DFT results

| compound | case | theory | remark | result |
|---|---|---|---|---|
| P at a Si site of the [001] Σ5 (310) symmetric tilt grain boundary in C1 (CaF2-type) CoSi2 | Γ = 1/0.89 atoms/nm² | RPBE | not checked against measurements | energy of the solute at its most stable segregation site minus that on a substitutional site in bulk CoSi2 -0.56 eV |
| Al substituting for Co at the coincidence interface of Si-terminated CoSi2(111) with N-terminated WC-type TaN(0001) | Co replaced by a solute atom 0.4 Å from the interface, coverage one solute per 0.86 nm², 7 and 12 surface cells matched, relative rotation 10.9°, TaN strained -2.2% and -2.2% | r²SCAN | not checked against measurements; an idealized interface, with no sites tried inside the TaN; a lower structure may exist; the clean interface may be only metastable; the solute relaxes over 1 Å off that site | E_seg relative to a substitutional site in bulk CoSi2 (negative if bound) -1.99 eV |